DFT results

At the HSE06 on r2SCAN geometries level, an O atom (bonded to 2 In and 1 Ga; 2.94 Å from the defect) at an O vacancy (charge +2; the missing O was bonded to 2 Ga and 1 Zn; nearest metals Zn at 1.7 Å, Ga at 2.6 Å, Ga at 2.8 Å, Ga at 3.6 Å and Ga at 3.7 Å) in low-density amorphous InGaZnO4 (5.24 g/cm³) (remark: such values missed their lab check; a learned potential made the glass; includes a lasting rearrangement of the glass) shows a ¹⁷O quadrupolar coupling constant C_Q of 3.54 MHz.